compound  case  method  remark  average effective coordination number of Mg  average bond length of Mg [Å]  average effective coordination number of Zr  average bond length of Zr [Å]  average effective coordination number of O  average bond length of O [Å]
polar orthorhombic (Pca21) ZrO2 with Mg on 3.12% of the cation sites and compensating vacancies on 1.56% of the O sites  clamped to the polar phase's (111) plane at +3% biaxial strain, in its own lowest orientation, one quasi-random Zr31MgO63 cell  r²SCAN+rVV10  the best-oriented polar phase is strongly distorted  5.1  2.115  6.4  2.149  3.3  2.150